Within r2SCAN on r2SCAN+rVV10 geometries, a surface O atom (bonded to 2 Hf, and to Cl of the adsorbate; 0.1 Å above the adsorbate-free surface's top heavy atom) beside reacted Cl2 (split into Cl (on Hf) and Cl (on O)) on bare, unpassivated (001) surface of the monoclinic polymorph of HfO2 (surface coverage 0.95 nm⁻²) (remark: the surface is metastable, as it has a lower form; other products may be lower) is found to have a Bader charge of O (ground state) of -0.89 e.